Computed values

Task: estimate the PBEsol result for AlTaO4 in C2/m.
Answer: energy relative to the Pbcn structure 3.10 meV/atom